Calculated properties

Crystal; Case; Functional; Remark; d_O-Si [Å]; Oxygen–silicon bond distance to the adsorbate [Å]; Accepted H-bond length (H···acceptor, O donor) [Å]
α-cristobalite SiO2(101) with 4.9 Q³ silanols/nm²; "surface O atom (bonded to Si, and to Si of the adsorbate; accepting an H bond from O; 0.1 Å above the adsorbate-free surface's top heavy atom) beside the adsorbed product of the step O-SiH(NMe2)2* + O3 → O-Si(NMe2)2(OOOH)* (earlier: SiH(NMe2)3 binds at O-H and loses NMe2 as HNMe2), adsorption density 0.61 nm⁻²"; r2SCAN+rVV10; the product may have lower forms; 1.62; 1.63; 2.20